First-principles data

RPBE + harmonic transition-state theory on rescaled r2SCAN geometries and vibrations predicts that migration of the B interstitial in hexagonal AlTa$_{2}$C (#194) (resting configuration: B substituting for C, displaced C atom pushed off its site, maximum-diffusivity direction within the (001) plane, P_B$_{2}$H$_{6}$ = P_H$_{2}$ = 1 bar, dilute solution assumed, no compound formed) (remark: not checked against measurements; the lowest interstitial has a host atom off its site, which may take a high barrier to reach; in the undisturbed crystal it would dissolve less, bind to vacancies more strongly and perhaps move faster; reaching this path from the most stable site may cost more) has a log₁₀ of the permeability Φ (atoms m⁻¹ s⁻¹) at 100 °C of -2.4.

r2SCAN+rVV10 + harmonic transition-state theory on rescaled r2SCAN geometries and vibrations predicts that P migration by the interstitial mechanism in RhSi (Pnma) (at rest P takes a site of Si and pushes that atom out, in the fastest direction, along [010], under 1 bar of P2, as if the solution stayed dilute and no compound formed) (remark: not checked against measurements; the lowest interstitial has a host atom off its site, which may take a high barrier to reach; in the undisturbed crystal it would dissolve less, bind to vacancies more strongly and perhaps move faster; one saddle of the network is mostly a move of host atoms, with an assumed prefactor; one hop wasn't confirmed by a DFT saddle, so a barrier may be higher; reaching this path from the most stable site may cost more) has a log₁₀ of the permeability Φ (atoms m⁻¹ s⁻¹) at 100 °C of -16.3, a log₁₀ of the permeability Φ (atoms m⁻¹ s⁻¹) at 400 °C of -1.6 and a log₁₀ of the permeability Φ (atoms m⁻¹ s⁻¹) at 800 °C of 5.4.